First-principles data

r2SCAN run on NiPd₂Ge₄ (R3̄m, #166) finished: volume = 16.4 Å³ per atom
PBEsol run on Rb₄I₇Cl (Amm2, #38) finished: volume = 46.7 Å³ per atom
r2SCAN run on AcCuF6 (R-3m) finished: volume = 12.7 Å³ per atom
PBEsol run on Ru2B3C (Fmm2) finished: volume = 8.7 Å³ per atom
r2SCAN run on Au₂CaBa (P4/mmm, #123) finished: volume = 27.3 Å³ per atom
PBEsol run on Ca₆S₅ (C2/m, #12) finished: volume = 24.2 Å³ per atom
PET-OMAD-S+D3(BJ) (machine-learned potential) run on Cs2PtH4 (P42/mnm) finished: volume = 21.2 Å³ per atom
r2SCAN run on Ni₇Pt₅ (C2/m, #12) finished: volume = 12.8 Å³ per atom
PET-OMat-S (machine-learned potential) run on InCo₂Y₂ (P4/mbm, #127) finished: volume = 20.0 Å³ per atom
PBEsol+D3 run on HgGeO₃ (R3̄c, #167) finished: volume = 10.8 Å³ per atom
EAM (force field) run on ZrTi4 (I4/m) finished: volume = 18.8 Å³ per atom
MACE-MPA-0 (machine-learned potential) run on Ta3NbRu2 (Amm2) finished: volume = 16.6 Å³ per atom
SevenNet-l3i5 (machine-learned potential) run on Au₃RhMn₄Sb₄ (P4̄3m, #215) finished: volume = 21.5 Å³ per atom
PBEsol run on Ga₆AuLa (P4/mmm, #123) finished: volume = 19.5 Å³ per atom
r2SCAN run on Ni₂Cu₆Ru (Immm, #71) finished: volume = 11.6 Å³ per atom
PBEsol run on CdBe₄Te₅ (I4̄m2, #119) finished: volume = 24.2 Å³ per atom
HSE06 run on Pb₂SrCs₂Se₄ (C2/m, #12) finished: volume = 37.6 Å³ per atom
PBEsol run on Ca6SeS5 (C2/m) finished: volume = 22.9 Å³ per atom
PET-MAD-S 1.6 (machine-learned potential) run on Ag2PbTe3 (Cm) finished: volume = 34.7 Å³ per atom
vdW-DF2 run on RbSe (P6̄2m, #189) finished: volume = 41.8 Å³ per atom
HSE06 run on RhAu2Zn3 (P4/mmm) finished: volume = 15.1 Å³ per atom
MACE-MPA-0 (machine-learned potential) run on IrMgSrO₆ (P312, #149) finished: volume = 14.5 Å³ per atom
PBEsol run on LiBSe2 (I-42d) finished: volume = 17.4 Å³ per atom
PBEsol run on AlK₂F₆ (P3̄m1, #164) finished: volume = 13.9 Å³ per atom